Computed values

Within rev-vdW-DF2, the (10-10) surface plane of hexagonal Ge$_{5}$Si (space group P-62m, no. 189) (11.9 Å film, hydrogen-capped) (remark: doubtful: it includes the strain energy of another functional's geometry) is found to have a surface energy relative to the bulk and H2 molecules of 0.517 J/m².
Within DFT-r2SCAN, the (001) surface plane of cubic SiSn (space group I2$_{1}$3, no. 199) (7.1 Å film, hydrogen-capped) is found to have a surface energy relative to the bulk and H2 molecules of -0.006 J/m².
Within r2SCAN+SOC, the (101) surface of SnGe2 (space group I41/amd) (8.2 Å film, hydrogen-capped) (remark: doubtful: it includes the strain energy of another functional's geometry) is found to have a surface energy relative to the bulk and H2 molecules of 0.364 J/m².